Calculated properties

With DD-PBE0 on HSE06 geometries, we obtain for As on Ga's site next to Be on Ga's site in zinc-blende GaAs in F-43m (charge 0, spin 1/2, about Cs symmetry, nucleus: As with 1 Be at 2.29 Å, 2 Ga at 2.47 Å and 1 As at 2.54 Å, 4.31 Å from the atom with the most spin) an eQV_zz/h at the ⁷⁵As nucleus of 144 MHz and a Voronoi atomic spin population ρ of 0.163 electrons.